DFT results

Crystal, Space group, System, Theory, Remark, Substitution energy [eV]
Ge7Si, Pmn21, "Al substituting for Si, 1 in 4", PET-OMAD-S+D3(BJ) (machine-learned potential), -, 0.3
Au-Cd compound Au5Cd8, I-43m, "silver on the gold site (Ag_Au) (13-fold site), 1 in 10", LDA, doubtful: it includes the strain energy of another functional's geometry, 0.2
CSi5, P3m1, "boron on the silicon site (B_Si) (site 2 of 5), 1 in 20", SevenNet-l3i5 (machine-learned potential), -, -0.4
PtS2Se2Sn, Pm, "arsenic on the selenium site (As_Se) (next to 2 Pt and 1 Sn), 1 in 8", PET-MAD-S 1.6+D3(BJ) (machine-learned potential), doubtful: it relaxed to a cell whose proportions differ from the given one's by over 8%, 0.8
WMoO4, -, "Nb substituting for Mo in a sheet, 1 in 6", AM05, -, -1.3
NbWS4, P-6m2, "Ta substituting for Nb, 1 in 4", rVV10, -, 0.0
magnesium cadmium telluride (MgCdTe2), P-4m2, "silver on the magnesium site (Ag_Mg), 1 in 8", PBEsol, -, 2.3
Ge3Si5, P3m1, "aluminum on the germanium site (Al_Ge) (site 3 of 3), 1 in 12", LDA, doubtful: it includes the strain energy of another functional's geometry, 0.6
tantalum molybdenum nitride (TaMoN2), P-3m1, "oxygen on the nitrogen site (O_N), 1 in 18", PBEsol, -, -0.8
ZrTiSe3Te, Pm, "Al substituting for Ti, 1 in 4", SevenNet-0 (machine-learned potential), doubtful: it includes the strain energy of another functional's geometry, 1.0
Ca3GeO, Imma, "antimony on the germanium site (Sb_Ge), 1 in 6", vdW-DF-cx, doubtful: it includes the strain energy of another functional's geometry, -0.5
MgO3Si, R32, "tin on the silicon site (Sn_Si), 1 in 8", PET-OMat-S (machine-learned potential), -, 3.3